First-principles data

With r2SCAN, we obtain for Nb3W2Mo3 (Immm, #71) an elastic constant (C11) of 446 GPa, an elastic constant (C12) of 152 GPa, an elastic constant (C13) of 143 GPa, an elastic constant (C22) of 382 GPa, an elastic constant (C23) of 208 GPa and an elastic constant (C33) of 382 GPa. Calculations on SrCaAu2Zn2 (P-3m1, #164) with r2SCAN yield an elastic constant (C11) of 103 GPa, an elastic constant (C12) of 65.6 GPa, an elastic constant (C13) of 37.8 GPa, an elastic constant (C33) of 54.3 GPa, an elastic constant (C44) of 17.4 GPa and an elastic constant (C14) of 0.9 GPa. Calculations on Sr2Ir2Si2B (C2/m, #12) with r2SCAN yield an elastic constant (C44) of 50.4 GPa, an elastic constant (C55) of 34.0 GPa, an elastic constant (C66) of 35.2 GPa, an elastic constant (C15) of 1.5 GPa, an elastic constant (C25) of 10.0 GPa and an elastic constant (C35) of -24.3 GPa. Calculations on HfNbO4 (P21/c, #14) with r2SCAN yield an elastic constant (C46) of -59.4 GPa. With r2SCAN, we obtain for NdCoIn5 (P4/mmm) an elastic constant (C11) of 127 GPa, an elastic constant (C12) of 34.2 GPa, an elastic constant (C13) of 41.6 GPa, an elastic constant (C33) of 134 GPa, an elastic constant (C44) of 35.4 GPa and an elastic constant (C66) of 47.2 GPa. With r2SCAN+rVV10, we obtain for tungsten diselenide (P63mc, #186) an elastic constant (C11) of 201 GPa, an elastic constant (C12) of 44.1 GPa, an elastic constant (C13) of 13.6 GPa, an elastic constant (C33) of 40.9 GPa and an elastic constant (C44) of 9.1 GPa. Calculations on Sc2GaSn (P21/m, #11) with r2SCAN yield an elastic constant (C44) of 74.2 GPa, an elastic constant (C55) of 46.9 GPa, an elastic constant (C66) of 38.6 GPa, an elastic constant (C15) of -19.8 GPa, an elastic constant (C25) of 10.1 GPa and an elastic constant (C35) of 1.0 GPa. Calculations on MgNbPt6 (P4/mmm) with r2SCAN yield an elastic constant (C11) of 335 GPa, an elastic constant (C12) of 180 GPa, an elastic constant (C13) of 186 GPa, an elastic constant (C33) of 329 GPa, an elastic constant (C44) of 126 GPa and an elastic constant (C66) of 124 GPa. Calculations on Sr2Pt3AuSi4 (P-4m2) with r2SCAN yield an elastic constant (C11) of 195 GPa, an elastic constant (C12) of 66.8 GPa, an elastic constant (C13) of 97.5 GPa, an elastic constant (C33) of 189 GPa, an elastic constant (C44) of 61.5 GPa and an elastic constant (C66) of 27.7 GPa. Calculations on Ba2VSe5 (Cm, #8) with r2SCAN+rVV10 yield an elastic constant (C44) of 18.0 GPa, an elastic constant (C55) of 10.0 GPa, an elastic constant (C66) of 20.1 GPa, an elastic constant (C15) of -4.0 GPa, an elastic constant (C25) of -1.3 GPa and an elastic constant (C35) of 2.1 GPa. Calculations on YNiSiN (P4/nmm, #129) with r2SCAN yield an elastic constant (C11) of 225 GPa, an elastic constant (C12) of 114 GPa, an elastic constant (C13) of 120 GPa, an elastic constant (C33) of 339 GPa, an elastic constant (C44) of 106 GPa and an elastic constant (C66) of 82.7 GPa. With r2SCAN, we obtain for AgAlGeS4 (I-4) an elastic constant (C11) of 59.3 GPa, an elastic constant (C12) of 21.8 GPa, an elastic constant (C13) of 37.1 GPa, an elastic constant (C33) of 57.2 GPa, an elastic constant (C44) of 26.6 GPa and an elastic constant (C66) of 22.1 GPa.